Computed values

cubic SrMn7O12, (001) in-plane biaxial strain of -3% | SevenNet-0 (machine-learned potential) | energy relative to the unstrained cell 8.617 meV/atom | mean in-plane stress, positive in tension -4.912 GPa
Pt7Cu (Fm-3m), +1% biaxial strain in the (001) plane | GFN1-xTB (tight binding) | energy relative to the unstrained cell 1.537 meV/atom | mean in-plane stress, positive in tension 1.114 GPa
ordered Hf0.25Zr0.5Ti0.25O2 (No. 21), (010) in-plane biaxial strain of +3% | MACE-MPA-0 (machine-learned potential) | energy relative to the unstrained cell 17.90 meV/atom | mean in-plane stress, positive in tension 6.803 GPa
Mg5Pd4Pt (No. 123), shear strain of +2.25% between the [100] and [001] directions | DFT (PBEsol) | energy relative to the unstrained cell 1.881 meV/atom | shear stress 1.740 GPa